{"formula": "InOBr", "sg": "Pmmn", "case": "at the lattice parameters of TlOBr", "xc": "PBEsol+D3(BJ)", "polycrystalline shear modulus in the Voigt-Reuss-Hill approximation [GPa]": 20.42, "E_VRH [GPa]": 49.40, "VRH Poisson's ratio": 0.209}
{"formula": "CdAu2GeTe4", "sg": "Amm2", "xc": "SCAN", "N(E) within ~0.2 eV of E_F [states/eV per atom]": 0.407}
{"formula": "AlTa5", "sg": "Cmmm", "xc": "MACE-MPA-0 (machine-learned potential)", "heat of formation [eV per atom]": -0.07}
{"formula": "Hg2Sn2SeTe3", "sg": "C2/m", "xc": "GGA-PBEsol", "V/N [Å3/atom]": 27.7}
{"formula": "C8O4Se2", "sg": "Pca21", "case": "at the lattice parameters of C8O4S2", "xc": "r2SCAN+D3(BJ)", "CBM effective mass [mₑ]": 2.58}
{"formula": "RhYH6", "sg": "R-3m", "case": "uniaxial [0001] strain of -2%", "xc": "PBE0", "computed lowest direct bandgap [eV]": 3.727}
{"formula": "SmS2", "sg": "Pbcm", "xc": "rVV10", "heat of formation [eV per atom]": -1.70}
{"formula": "Hg3ZnS2Te2", "sg": "P3m1", "xc": "PBE0", "remark": "doubtful: the run may have ended in a false, metastable or unconverged electronic or spin state", "computed lowest direct bandgap [eV]": 0.596}